Relaxed structures from a DFT study of Sc on S's site in free-standing monolayer 2H-WS2

They can include metastable forms and reference structures, such as a clean host or a free molecule. Learned potentials proposed many of the starting structures, and made any amorphous part.

A slab (S71ScW36, charge +2, net moment 1 μB), relaxed in r2SCAN+rVV10:
108
Lattice="19.0199 0 0 -9.5099 16.4717 0 0 0 19" pbc="T T F"
S 0.007 1.825 7.541
S 15.85 1.85 7.649
S -1.603 4.565 7.648
S 1.606 4.605 7.632
S 7.908 15.523 7.632
S 3.194 1.829 7.664
S 6.341 1.843 7.731
S 9.511 1.836 7.738
S 12.682 1.838 7.72
S 4.77 4.577 7.722
S 7.931 4.577 7.741
S 11.096 4.577 7.737
S 14.259 4.578 7.718
S -3.176 7.315 7.719
S -0.003 7.332 7.701
S 3.182 7.322 7.72
S 6.347 7.32 7.738
S 9.513 7.318 7.743
S 12.678 7.318 7.737
S -4.76 10.061 7.737
S -1.592 10.069 7.723
S 1.586 10.069 7.72
S 4.76 10.062 7.733
S 7.928 10.058 7.737
S 11.096 10.058 7.74
S -6.35 12.802 7.729
S -3.178 12.812 7.732
S -0.005 12.814 7.728
S 3.168 12.808 7.721
S 6.345 12.8 7.72
S 9.515 12.795 7.72
S -7.911 15.535 7.662
S -4.753 15.555 7.719
S -1.59 15.563 7.732
S 1.579 15.561 7.724
S 4.744 15.553 7.702
W 18.992 0.039 9.128
W 1.534 2.749 9.13
W 3.149 0.011 9.243
W 15.884 0.013 9.22
W -1.518 2.707 9.154
W 0.006 5.454 9.219
W 6.328 0.009 9.292
W 9.509 0.003 9.296
W 12.685 0.005 9.278
W 7.924 2.748 9.304
W 11.105 2.746 9.298
W 14.291 2.744 9.269
W 4.745 2.756 9.281
W -3.156 5.469 9.269
W 3.162 5.474 9.269
W 6.342 5.491 9.301
W 9.515 5.489 9.307
W 12.685 5.487 9.297
W -4.751 8.226 9.297
W -1.587 8.228 9.277
W 1.586 8.23 9.275
W 4.756 8.231 9.297
W 7.928 8.233 9.306
W 11.098 8.231 9.307
W -3.174 10.979 9.294
W -0.002 10.978 9.287
W 3.17 10.981 9.289
W 6.344 10.982 9.296
W 9.51 10.977 9.3
W 12.677 10.979 9.302
W -4.769 13.731 9.291
W -1.591 13.73 9.293
W 1.587 13.729 9.287
W 4.761 13.728 9.276
W 7.936 13.741 9.269
W 11.08 13.727 9.279
S 3.085 1.838 10.824
S 12.711 1.828 10.845
S 15.957 1.824 10.778
S -1.527 4.486 10.778
S 1.53 4.502 10.791
S 4.742 4.578 10.848
S 14.288 4.562 10.842
S -3.153 7.295 10.844
S -0.001 7.279 10.813
S 3.156 7.301 10.843
S -1.583 10.055 10.849
S 1.582 10.056 10.847
S 3.177 12.818 10.847
S 6.35 12.832 10.843
S 9.501 12.82 10.847
S -7.973 15.62 10.822
S -4.786 15.574 10.839
S 1.595 15.56 10.85
S 4.791 15.577 10.814
S 7.962 15.641 10.792
S 6.323 1.837 10.856
S 9.517 1.83 10.862
S 7.925 4.575 10.869
S 11.106 4.571 10.866
S 6.337 7.32 10.866
S 9.513 7.318 10.872
S 12.689 7.313 10.866
S -4.752 10.059 10.861
S 4.753 10.067 10.857
S 7.923 10.068 10.866
S 11.095 10.065 10.868
S -6.354 12.821 10.854
S -3.179 12.816 10.855
S 0 12.811 10.851
S -1.594 15.561 10.856
Sc 0.618 1.462 11.459

A slab (S71ScW36, net moment 1 μB), relaxed in r2SCAN+rVV10:
108
Lattice="19.0199 0 0 -9.5099 16.4717 0 0 0 19" pbc="T T F"
S 0.005 1.828 7.636
S 3.217 1.814 7.73
S 1.594 4.649 7.714
S -7.887 15.526 7.731
S 7.867 15.514 7.714
S 6.348 1.84 7.834
S 12.683 1.838 7.838
S 15.843 1.832 7.762
S -1.59 4.581 7.762
S 4.771 4.581 7.816
S 14.267 4.575 7.838
S -3.175 7.315 7.839
S 3.182 7.335 7.821
S 6.348 7.323 7.847
S -0.005 7.353 7.803
S -1.593 10.074 7.841
S 1.583 10.077 7.833
S 4.757 10.066 7.841
S 7.928 10.059 7.847
S -6.344 12.801 7.834
S -3.172 12.809 7.843
S -0.006 12.816 7.843
S 3.16 12.808 7.833
S 6.334 12.795 7.821
S 9.514 12.796 7.817
S -4.738 15.547 7.812
S 4.725 15.546 7.803
S -1.583 15.56 7.843
S 1.575 15.56 7.841
S 9.514 1.836 7.855
S 7.935 4.577 7.853
S 11.101 4.576 7.859
S 9.517 7.317 7.86
S 12.684 7.316 7.859
S -4.757 10.06 7.855
S 11.099 10.058 7.853
W 18.988 0.005 9.191
W 1.566 2.771 9.19
W 3.15 0.012 9.314
W -1.507 2.7 9.271
W 0.009 5.483 9.317
W 6.351 16.468 9.317
W 6.331 0.007 9.393
W 9.508 0.003 9.411
W 12.683 0.001 9.391
W 7.922 2.747 9.413
W 11.106 2.743 9.417
W 14.297 2.738 9.382
W 4.733 2.751 9.367
W -3.147 5.468 9.383
W 3.163 5.483 9.357
W 6.339 5.49 9.404
W 9.515 5.488 9.423
W 12.693 5.484 9.418
W -4.747 8.228 9.417
W -1.584 8.233 9.391
W 1.585 8.237 9.381
W 4.754 8.235 9.402
W 7.928 8.235 9.416
W 11.1 8.233 9.423
W -6.342 10.984 9.413
W -3.173 10.983 9.411
W -0.003 10.983 9.402
W 3.169 10.983 9.4
W 6.341 10.983 9.402
W 9.511 10.984 9.404
W -4.765 13.732 9.393
W -1.591 13.73 9.407
W 1.583 13.729 9.402
W 4.754 13.726 9.381
W 7.928 13.737 9.357
W 11.08 13.744 9.367
S 3.049 1.84 10.887
S 15.968 1.807 10.893
S -1.505 4.485 10.892
S 1.533 4.497 10.869
S 4.729 4.57 10.939
S 0.005 7.289 10.923
S 3.156 7.299 10.943
S 6.353 12.835 10.943
S 9.502 12.838 10.939
S -4.798 15.582 10.925
S 4.785 15.569 10.922
S 7.966 15.641 10.869
S -7.993 15.658 10.887
S 6.305 1.837 10.953
S 9.511 1.83 10.976
S 12.717 1.825 10.96
S 7.917 4.574 10.977
S 11.107 4.57 10.983
S 14.301 4.555 10.958
S -3.147 7.292 10.96
S 6.333 7.318 10.97
S 9.511 7.321 10.984
S 12.692 7.314 10.983
S -4.754 10.066 10.976
S -1.583 10.059 10.965
S 1.584 10.058 10.958
S 4.753 10.068 10.964
S 7.924 10.075 10.971
S 11.093 10.075 10.977
S -6.363 12.84 10.953
S -3.183 12.821 10.967
S -0.002 12.813 10.966
S 3.177 12.817 10.958
S -1.599 15.564 10.967
S 1.593 15.559 10.964
Sc 0.334 1.64 11.364

A slab (S71ScW36, charge +1), relaxed in r2SCAN+rVV10:
108
Lattice="19.0199 0 0 -9.5099 16.4717 0 0 0 19" pbc="T T F"
S 0.014 1.83 7.598
S 3.246 1.797 7.677
S 15.835 1.843 7.708
S -1.591 4.553 7.744
S 1.594 4.66 7.672
S 7.902 15.517 7.697
S 6.363 1.836 7.777
S 9.519 1.834 7.798
S 12.678 1.838 7.783
S 4.782 4.597 7.76
S 7.946 4.587 7.8
S 11.107 4.585 7.814
S 14.271 4.584 7.805
S -3.175 7.306 7.823
S -0.012 7.335 7.788
S 3.182 7.335 7.788
S 6.356 7.336 7.805
S 9.526 7.331 7.826
S 12.687 7.325 7.835
S -4.765 10.063 7.843
S -1.601 10.062 7.822
S 1.576 10.065 7.803
S 4.759 10.066 7.806
S 7.938 10.07 7.82
S 11.101 10.07 7.84
S -6.363 12.815 7.832
S -3.186 12.802 7.823
S -0.016 12.803 7.807
S 3.156 12.798 7.79
S 6.34 12.795 7.788
S 9.524 12.809 7.814
S -4.754 15.539 7.787
S 4.723 15.538 7.753
S -7.938 15.557 7.754
S -1.591 15.551 7.799
S 1.568 15.551 7.787
W 1.614 2.772 9.124
W 18.924 0.069 9.213
W 17.491 2.636 9.227
W 3.152 0.026 9.294
W 12.676 -0.001 9.336
W 14.287 2.734 9.337
W 4.759 2.766 9.308
W 0.015 5.456 9.293
W 3.175 5.477 9.319
W 4.749 13.722 9.338
W 7.921 13.742 9.34
W 6.346 16.47 9.274
W 6.33 0.008 9.35
W 9.505 0.001 9.358
W 11.106 2.745 9.364
W 7.932 2.75 9.357
W -3.145 5.454 9.363
W 6.35 5.497 9.355
W 9.521 5.494 9.379
W 12.692 5.485 9.384
W -4.747 8.224 9.401
W -1.586 8.221 9.376
W 1.585 8.226 9.355
W 4.759 8.235 9.366
W 7.932 8.241 9.383
W 11.102 8.238 9.401
W -6.347 10.992 9.406
W -3.176 10.979 9.395
W -0.006 10.974 9.374
W 3.166 10.977 9.363
W 6.341 10.984 9.371
W 9.51 10.991 9.392
W -4.772 13.734 9.38
W -1.595 13.727 9.373
W 1.579 13.724 9.357
W 11.072 13.763 9.376
S 15.933 1.791 10.85
S 3.12 1.853 10.844
S 1.551 4.475 10.843
S 6.323 1.845 10.899
S 9.514 1.83 10.922
S 12.706 1.819 10.909
S -1.5 4.431 10.861
S 14.293 4.544 10.925
S 4.752 4.575 10.891
S 7.925 4.574 10.927
S 11.105 4.564 10.94
S -3.147 7.278 10.944
S 0.009 7.268 10.899
S 3.165 7.292 10.908
S 6.339 7.318 10.932
S -1.581 10.052 10.945
S 1.585 10.052 10.928
S 4.751 10.066 10.929
S 7.918 10.075 10.946
S -3.18 12.823 10.945
S -0.001 12.813 10.93
S 3.171 12.816 10.916
S 6.337 12.834 10.913
S 9.491 12.845 10.934
S -4.792 15.592 10.901
S -1.598 15.569 10.923
S 1.589 15.559 10.913
S 4.772 15.568 10.874
S 7.92 15.634 10.857
S -8.02 15.712 10.894
S 9.511 7.318 10.952
S 12.689 7.308 10.96
S -4.754 10.064 10.963
S 11.089 10.074 10.965
S -6.365 12.85 10.951
Sc 0.6 1.849 11.402

A slab (S71ScW36, charge +1, net moment 2 μB), relaxed in r2SCAN+rVV10:
108
Lattice="19.0199 0 0 -9.5099 16.4717 0 0 0 19" pbc="T T F"
S 0.003 1.832 7.58
S 3.187 1.839 7.72
S 15.806 1.826 7.689
S -1.595 4.615 7.69
S 1.601 4.584 7.719
S -7.893 15.527 7.689
S 7.897 15.521 7.686
S 6.343 1.839 7.801
S 9.508 1.837 7.819
S 12.672 1.842 7.798
S 4.765 4.58 7.797
S 7.927 4.578 7.824
S 11.089 4.579 7.822
S 14.251 4.581 7.789
S -3.181 7.324 7.795
S 0.004 7.341 7.773
S 3.18 7.318 7.8
S 6.344 7.32 7.823
S 9.508 7.319 7.83
S 12.674 7.321 7.82
S -4.76 10.063 7.815
S -1.588 10.07 7.803
S 1.59 10.069 7.804
S 4.76 10.06 7.817
S 7.926 10.058 7.821
S 11.094 10.06 7.82
S -6.343 12.801 7.796
S -3.168 12.807 7.803
S 0.001 12.812 7.808
S 3.17 12.805 7.804
S 6.345 12.798 7.796
S 9.509 12.796 7.788
S -4.735 15.549 7.774
S 4.734 15.544 7.771
S -1.579 15.559 7.806
S 1.579 15.559 7.805
W -0.005 0.038 9.152
W -1.553 2.721 9.156
W 1.524 2.709 9.219
W 3.153 0.017 9.285
W 15.869 0.011 9.274
W 4.731 2.746 9.344
W 14.288 2.747 9.336
W -3.158 5.469 9.332
W 0.005 5.466 9.285
W 3.158 5.469 9.343
W -7.938 13.747 9.332
W 7.938 13.745 9.334
W 6.334 0.004 9.357
W 9.51 0.002 9.375
W 12.687 0.006 9.354
W 7.918 2.746 9.382
W 11.1 2.746 9.38
W 6.335 5.487 9.381
W 9.509 5.489 9.392
W 12.683 5.488 9.377
W -4.752 8.23 9.376
W -1.585 8.228 9.352
W 1.586 8.228 9.355
W 4.752 8.229 9.38
W 7.924 8.235 9.391
W 11.095 8.235 9.39
W -6.343 10.986 9.377
W -3.171 10.98 9.371
W 0.001 10.978 9.368
W 3.172 10.98 9.373
W 6.343 10.984 9.378
W 9.51 10.985 9.376
W -4.762 13.731 9.353
W -1.587 13.728 9.368
W 1.589 13.728 9.369
W 4.764 13.729 9.353
S -1.52 4.471 10.833
S -7.984 15.668 10.834
S 7.977 15.664 10.848
S 3.059 1.823 10.855
S 6.306 1.829 10.924
S 9.509 1.829 10.942
S 12.714 1.832 10.919
S 15.972 1.821 10.852
S 1.523 4.483 10.854
S 4.729 4.561 10.921
S 11.104 4.571 10.948
S 14.293 4.563 10.912
S -3.152 7.289 10.916
S 0 7.278 10.889
S 3.152 7.292 10.923
S 6.331 7.316 10.949
S 12.689 7.316 10.945
S -4.753 10.067 10.937
S -1.583 10.053 10.926
S 1.583 10.054 10.928
S 4.754 10.066 10.94
S 7.926 10.075 10.947
S 11.095 10.075 10.945
S -6.359 12.842 10.916
S -3.18 12.818 10.927
S 0.001 12.811 10.93
S 3.182 12.819 10.928
S 6.358 12.839 10.917
S 9.512 12.841 10.912
S -4.792 15.578 10.891
S -1.595 15.56 10.93
S 1.598 15.562 10.929
S 4.795 15.578 10.887
S 7.916 4.57 10.95
S 9.51 7.321 10.956
Sc -0.305 1.637 11.42

A slab (S71ScW36, charge +1, net moment 2 μB), relaxed in HSE06:
108
Lattice="18.9535 0 0 -9.4768 16.4142 0 0 0 19" pbc="T T F"
S 0.005 1.827 7.582
S 3.173 1.834 7.714
S 15.751 1.82 7.68
S -1.589 4.599 7.684
S 1.596 4.566 7.714
S -7.868 15.474 7.684
S 7.872 15.466 7.68
S 6.319 1.833 7.789
S 9.475 1.83 7.803
S 12.629 1.835 7.785
S 4.747 4.564 7.787
S 7.899 4.563 7.808
S 11.052 4.563 7.806
S 14.203 4.565 7.778
S -3.168 7.297 7.783
S 0.004 7.314 7.763
S 3.168 7.291 7.789
S 6.321 7.294 7.809
S 9.476 7.294 7.813
S 12.631 7.296 7.805
S -4.743 10.028 7.8
S -1.581 10.034 7.789
S 1.585 10.033 7.791
S 4.743 10.026 7.803
S 7.898 10.025 7.806
S 11.055 10.026 7.805
S -6.321 12.758 7.783
S -3.157 12.763 7.789
S 0.001 12.767 7.793
S 3.159 12.761 7.79
S 6.325 12.755 7.785
S 9.476 12.753 7.778
S -4.72 15.496 7.762
S -1.574 15.505 7.791
S 1.575 15.505 7.79
S 4.719 15.491 7.759
W -0.006 0.035 9.147
W -1.552 2.713 9.147
W 1.522 2.702 9.214
W 3.142 0.015 9.274
W 6.312 0.004 9.339
W 12.643 0.005 9.336
W 15.814 0.011 9.261
W 4.716 2.736 9.33
W 14.237 2.738 9.322
W 0.005 5.448 9.274
W -3.148 5.451 9.319
W 3.149 5.451 9.331
W -1.579 8.199 9.336
W 1.581 8.2 9.339
W 0.001 10.94 9.349
W -7.909 13.698 9.319
W -4.745 13.683 9.336
W -1.581 13.68 9.349
W 1.583 13.68 9.349
W 4.747 13.681 9.336
W 7.911 13.696 9.321
W 9.477 0.002 9.354
W 7.89 2.736 9.362
W 11.061 2.737 9.36
W 6.314 5.469 9.363
W 9.476 5.471 9.371
W 12.639 5.469 9.359
W -4.736 8.202 9.358
W 4.736 8.2 9.362
W 7.897 8.207 9.371
W 11.056 8.207 9.369
W -6.321 10.948 9.358
W -3.16 10.942 9.352
W 3.162 10.942 9.355
W 6.322 10.946 9.36
W 9.477 10.947 9.358
S 3.057 1.815 10.84
S 15.91 1.813 10.834
S -1.516 4.46 10.819
S 1.521 4.475 10.841
S -7.953 15.607 10.818
S 7.946 15.607 10.834
S 6.288 1.822 10.902
S 9.476 1.822 10.917
S 12.666 1.825 10.897
S 4.716 4.546 10.902
S 14.24 4.549 10.893
S 7.89 4.555 10.925
S 11.064 4.556 10.923
S -3.143 7.267 10.895
S 0 7.255 10.871
S 3.143 7.27 10.903
S 6.311 7.291 10.925
S 9.477 7.295 10.93
S 12.644 7.291 10.921
S -4.737 10.032 10.914
S -1.577 10.02 10.904
S 1.578 10.021 10.906
S 4.737 10.031 10.917
S 7.899 10.039 10.923
S 11.057 10.04 10.921
S -6.334 12.795 10.895
S -3.168 12.774 10.904
S 0.001 12.767 10.907
S 3.169 12.774 10.905
S 6.334 12.792 10.897
S 9.48 12.793 10.892
S -4.773 15.522 10.87
S -1.589 15.506 10.906
S 1.592 15.507 10.905
S 4.776 15.524 10.866
Sc -0.31 1.643 11.418

A slab (S71ScW36, charge +1), relaxed in HSE06:
108
Lattice="18.9535 0 0 -9.4768 16.4142 0 0 0 19" pbc="T T F"
S -0.003 1.817 7.596
S 3.141 1.845 7.746
S 15.807 1.846 7.746
S -1.604 4.582 7.7
S 1.597 4.581 7.7
S -0.003 7.336 7.743
S 9.474 12.735 7.75
S -7.824 15.454 7.662
S 7.817 15.453 7.663
S 6.301 1.843 7.823
S 9.474 1.838 7.838
S 12.647 1.843 7.824
S 4.741 4.551 7.805
S 7.894 4.554 7.831
S 11.054 4.554 7.831
S 14.206 4.551 7.805
S -3.172 7.301 7.778
S 3.166 7.301 7.778
S 6.317 7.283 7.809
S 9.474 7.278 7.817
S 12.631 7.283 7.809
S -4.741 10.027 7.792
S 4.735 10.027 7.792
S 7.891 10.01 7.793
S 11.057 10.01 7.793
S -1.586 10.053 7.78
S 1.58 10.053 7.78
S -6.313 12.749 7.773
S 6.307 12.749 7.774
S -3.159 12.78 7.793
S -0.003 12.79 7.799
S 3.153 12.78 7.793
S -4.723 15.514 7.782
S -1.58 15.524 7.816
S 1.575 15.525 7.817
S 4.717 15.514 7.782
W 9.473 16.369 9.102
W -1.465 2.768 9.218
W 1.46 2.767 9.217
W 3.122 0.01 9.282
W 15.826 0.011 9.283
W -3.144 5.467 9.329
W -0.004 5.474 9.263
W 3.138 5.467 9.329
W -1.583 8.217 9.323
W 1.577 8.217 9.323
W 6.316 10.94 9.347
W 9.474 10.933 9.34
W 12.632 10.94 9.347
W -3.164 10.951 9.347
W -0.003 10.954 9.343
W 3.158 10.951 9.347
W -4.752 13.687 9.34
W 4.746 13.687 9.34
W 7.91 13.674 9.299
W 11.038 13.674 9.299
W 6.302 0.014 9.368
W 9.474 0.01 9.385
W 12.646 0.014 9.368
W 4.69 2.739 9.362
W 7.881 2.74 9.394
W 11.067 2.74 9.394
W 14.258 2.739 9.362
W 6.305 5.468 9.377
W 9.474 5.467 9.389
W 12.643 5.468 9.377
W -4.737 8.205 9.354
W 4.731 8.205 9.354
W 7.892 8.2 9.367
W 11.055 8.2 9.367
W -1.587 13.691 9.362
W 1.581 13.691 9.362
S -1.51 4.528 10.841
S 1.504 4.527 10.84
S -7.96 15.561 10.822
S 7.954 15.561 10.823
S 2.98 1.828 10.865
S 6.268 1.829 10.934
S 9.474 1.828 10.948
S 12.68 1.829 10.934
S 15.968 1.829 10.865
S 4.695 4.56 10.916
S 7.882 4.564 10.947
S 11.066 4.564 10.947
S 14.252 4.56 10.917
S -3.14 7.289 10.894
S -0.003 7.281 10.858
S 3.134 7.288 10.894
S 6.302 7.299 10.926
S 9.474 7.3 10.934
S 12.645 7.299 10.926
S -4.739 10.035 10.907
S -1.581 10.031 10.896
S 1.575 10.031 10.896
S 4.733 10.035 10.908
S 7.895 10.036 10.91
S 11.053 10.036 10.91
S -6.343 12.781 10.884
S -3.176 12.776 10.908
S -0.003 12.77 10.913
S 3.171 12.776 10.908
S 6.337 12.781 10.885
S 9.474 12.771 10.872
S -4.791 15.521 10.884
S -1.596 15.508 10.93
S 1.591 15.508 10.93
S 4.785 15.522 10.884
Sc -0.003 1.237 11.404

A slab (S71ScW36, net moment 1 μB), relaxed in HSE06:
108
Lattice="18.9535 0 0 -9.4768 16.4142 0 0 0 19" pbc="T T F"
S 0.003 1.822 7.642
S 3.209 1.806 7.728
S 1.587 4.634 7.714
S -7.86 15.47 7.731
S 7.837 15.459 7.715
S 6.326 1.833 7.831
S 12.638 1.831 7.835
S 15.786 1.826 7.761
S -1.586 4.565 7.762
S 4.755 4.565 7.813
S 7.907 4.561 7.848
S 14.216 4.559 7.836
S -3.164 7.289 7.836
S -0.006 7.326 7.801
S 3.17 7.31 7.817
S 6.326 7.297 7.842
S -1.588 10.038 7.837
S 1.577 10.042 7.829
S 4.739 10.03 7.836
S 7.9 10.024 7.842
S 11.06 10.022 7.85
S 6.31 12.75 7.817
S 9.48 12.75 7.815
S -6.323 12.755 7.832
S -3.162 12.763 7.84
S -0.007 12.77 7.839
S 3.148 12.763 7.829
S -4.722 15.492 7.81
S -1.578 15.505 7.839
S 1.569 15.505 7.837
S 4.708 15.491 7.801
S 9.481 1.829 7.85
S 11.062 4.559 7.855
S 9.484 7.291 7.856
S 12.639 7.29 7.856
S -4.741 10.025 7.851
W 18.922 0.001 9.189
W 1.567 2.761 9.186
W 3.14 0.011 9.308
W -1.509 2.693 9.268
W 0.009 5.465 9.312
W 3.153 5.465 9.35
W 6.327 16.409 9.312
W 6.309 0.006 9.385
W 9.474 0.002 9.402
W 12.638 0.001 9.383
W 4.719 2.742 9.359
W 7.895 2.737 9.404
W 11.067 2.734 9.408
W 14.244 2.729 9.376
W -3.139 5.449 9.377
W 6.317 5.471 9.395
W 9.482 5.469 9.414
W 12.647 5.465 9.41
W -4.732 8.199 9.408
W -1.58 8.204 9.384
W 1.579 8.208 9.373
W 4.737 8.206 9.393
W 7.9 8.206 9.407
W 11.061 8.204 9.414
W -6.321 10.945 9.405
W -3.162 10.944 9.403
W -0.003 10.944 9.394
W 3.157 10.944 9.391
W 6.318 10.944 9.393
W 9.477 10.944 9.396
W -4.749 13.683 9.386
W -1.586 13.682 9.398
W 1.576 13.68 9.393
W 4.737 13.678 9.373
W 7.899 13.687 9.35
W 11.04 13.694 9.362
S 3.045 1.833 10.875
S 6.285 1.83 10.94
S 12.67 1.818 10.947
S 15.906 1.799 10.882
S -1.504 4.474 10.883
S 1.531 4.485 10.858
S 14.248 4.54 10.947
S 4.714 4.555 10.926
S -3.137 7.268 10.948
S 0.005 7.265 10.911
S 3.146 7.275 10.93
S 1.578 10.023 10.945
S -6.34 12.793 10.941
S 3.164 12.771 10.944
S 6.328 12.788 10.93
S 9.468 12.79 10.928
S -4.78 15.527 10.913
S 4.767 15.513 10.911
S -7.963 15.6 10.877
S 7.935 15.581 10.859
S 9.478 1.823 10.962
S 7.89 4.558 10.963
S 11.067 4.553 10.969
S 6.311 7.293 10.957
S 9.477 7.295 10.97
S 12.646 7.288 10.97
S -4.738 10.03 10.963
S -1.578 10.024 10.952
S 4.736 10.032 10.95
S 7.895 10.038 10.957
S 11.053 10.038 10.964
S -3.172 12.776 10.954
S -0.003 12.768 10.953
S -1.594 15.509 10.953
S 1.586 15.504 10.951
Sc 0.344 1.636 11.358

A slab (S71ScW36, charge -1), relaxed in r2SCAN+rVV10:
108
Lattice="19.0199 0 0 -9.5099 16.4717 0 0 0 19" pbc="T T F"
S 0.001 1.83 7.673
S 3.222 1.806 7.76
S 15.8 1.806 7.758
S -1.589 4.631 7.759
S 1.59 4.63 7.76
S 0 7.354 7.835
S -7.877 15.525 7.759
S -4.725 15.54 7.836
S 4.726 15.539 7.834
S 7.878 15.524 7.757
S 6.35 1.833 7.862
S 9.51 1.832 7.882
S 12.67 1.833 7.86
S 4.762 4.579 7.853
S 7.927 4.576 7.884
S 11.093 4.576 7.883
S 14.258 4.579 7.851
S -3.177 7.328 7.86
S 3.178 7.327 7.861
S 6.342 7.322 7.884
S 9.51 7.321 7.89
S 12.678 7.322 7.883
S -4.757 10.065 7.882
S -1.587 10.075 7.87
S 1.588 10.075 7.87
S 4.757 10.064 7.881
S 7.925 10.063 7.883
S 11.096 10.064 7.883
S -6.338 12.801 7.862
S -3.163 12.805 7.871
S 0 12.811 7.875
S 3.164 12.804 7.87
S 6.338 12.8 7.86
S 9.511 12.804 7.852
S -1.576 15.554 7.871
S 1.576 15.554 7.87
W -0.001 0.016 9.239
W -1.569 2.737 9.241
W 1.571 2.735 9.243
W 3.166 0.004 9.342
W 15.856 0.003 9.34
W 0 5.484 9.342
W 6.34 -0.001 9.42
W 9.51 -0.001 9.439
W 12.681 -0.001 9.418
W 4.734 2.739 9.396
W 7.92 2.743 9.442
W 11.101 2.743 9.44
W 14.287 2.739 9.394
W -3.154 5.475 9.394
W 3.154 5.475 9.395
W 6.333 5.486 9.438
W 9.51 5.489 9.449
W 12.687 5.486 9.436
W -4.75 8.232 9.44
W -1.584 8.235 9.418
W 1.585 8.235 9.419
W 4.751 8.232 9.441
W 7.924 8.236 9.45
W 11.097 8.236 9.449
W -6.34 10.987 9.441
W -3.169 10.981 9.439
W 0 10.981 9.436
W 3.169 10.981 9.439
W 6.341 10.986 9.441
W 9.51 10.989 9.437
W -7.93 13.748 9.395
W -4.755 13.727 9.42
W -1.585 13.726 9.437
W 1.585 13.726 9.436
W 4.755 13.727 9.418
W 7.93 13.748 9.394
S 3.055 1.823 10.909
S 15.966 1.823 10.906
S -1.522 4.478 10.906
S 1.522 4.478 10.907
S -7.978 15.661 10.907
S 7.977 15.66 10.906
S 6.306 1.828 10.982
S 9.511 1.828 11.003
S 12.715 1.828 10.98
S 4.724 4.558 10.971
S 7.915 4.571 11.005
S 11.106 4.57 11.004
S 14.296 4.557 10.969
S -3.151 7.291 10.98
S 0 7.283 10.952
S 3.151 7.291 10.981
S 6.331 7.314 11.005
S 9.51 7.321 11.012
S 12.69 7.314 11.004
S -4.753 10.066 11.003
S -1.583 10.056 10.995
S 1.583 10.056 10.995
S 4.754 10.067 11.002
S 7.926 10.077 11.005
S 11.094 10.077 11.005
S -6.356 12.842 10.982
S -3.177 12.817 10.996
S 0.001 12.811 10.999
S 3.178 12.818 10.995
S 6.356 12.842 10.98
S 9.51 12.847 10.97
S -4.787 15.575 10.953
S -1.593 15.559 10.996
S 1.595 15.559 10.995
S 4.788 15.575 10.95
Sc 0 1.822 11.327

A slab (S71ScW36, charge -1), relaxed in HSE06:
108
Lattice="18.9535 0 0 -9.4768 16.4142 0 0 0 19" pbc="T T F"
S 0 1.824 7.682
S 3.214 1.798 7.764
S 15.741 1.798 7.766
S -1.585 4.619 7.766
S 1.584 4.62 7.764
S 0 7.33 7.841
S -7.847 15.468 7.764
S -4.707 15.484 7.841
S 4.708 15.485 7.841
S 7.847 15.467 7.764
S 6.33 1.827 7.867
S 9.477 1.826 7.888
S 12.624 1.827 7.867
S 4.747 4.565 7.858
S 7.901 4.561 7.89
S 11.053 4.561 7.891
S 14.206 4.564 7.859
S -3.168 7.304 7.867
S 3.168 7.304 7.867
S 6.321 7.297 7.89
S 9.477 7.295 7.898
S 12.633 7.297 7.891
S -4.74 10.03 7.888
S -1.582 10.04 7.877
S 1.582 10.041 7.877
S 4.74 10.03 7.888
S 7.897 10.027 7.89
S 11.057 10.027 7.89
S -6.315 12.754 7.867
S -3.152 12.759 7.877
S 0 12.766 7.883
S 3.152 12.76 7.877
S 6.315 12.754 7.867
S 9.477 12.756 7.858
S -1.57 15.499 7.877
S 1.57 15.499 7.878
W 0 0.01 9.24
W -1.569 2.731 9.243
W 1.572 2.729 9.24
W 3.156 0.002 9.342
W 15.798 0.002 9.343
W -0.001 5.467 9.343
W 6.318 -0.001 9.42
W 9.477 -0.001 9.442
W 12.636 -0.001 9.421
W 4.72 2.73 9.395
W 7.893 2.734 9.443
W 11.061 2.734 9.443
W 14.233 2.73 9.396
W -3.145 5.458 9.396
W 3.145 5.458 9.395
W 6.312 5.468 9.439
W 12.642 5.468 9.439
W -4.734 8.204 9.443
W -1.579 8.207 9.421
W 1.579 8.207 9.42
W 4.734 8.204 9.443
W -6.318 10.947 9.443
W -3.158 10.943 9.442
W 0 10.943 9.439
W 3.158 10.943 9.441
W 6.318 10.947 9.443
W 9.477 10.949 9.439
W -7.902 13.697 9.396
W -4.738 13.678 9.42
W -1.579 13.678 9.439
W 1.58 13.678 9.439
W 4.738 13.679 9.42
W 7.902 13.696 9.395
W 9.477 5.47 9.453
W 7.896 8.208 9.452
W 11.057 8.208 9.453
S 3.048 1.817 10.902
S 15.905 1.817 10.902
S -1.519 4.467 10.902
S 1.519 4.466 10.9
S 0 7.259 10.949
S -4.77 15.52 10.948
S 4.77 15.52 10.949
S -7.947 15.601 10.901
S 7.948 15.601 10.901
S 6.285 1.822 10.978
S 9.477 1.822 11
S 12.669 1.822 10.978
S 4.708 4.542 10.967
S 14.245 4.542 10.968
S 7.887 4.555 11.003
S 11.066 4.555 11.003
S -3.141 7.267 10.978
S 3.141 7.267 10.977
S 6.309 7.289 11.003
S 9.477 7.295 11.011
S 12.645 7.289 11.003
S -4.737 10.032 11
S -1.578 10.021 10.993
S 1.578 10.021 10.993
S 4.737 10.031 11
S 7.898 10.042 11.003
S 11.055 10.042 11.003
S -6.333 12.796 10.978
S -3.166 12.773 10.993
S 0 12.766 10.997
S 3.167 12.773 10.993
S 6.334 12.796 10.978
S 9.477 12.801 10.967
S -1.589 15.505 10.993
S 1.589 15.505 10.993
Sc 0.007 1.819 11.318
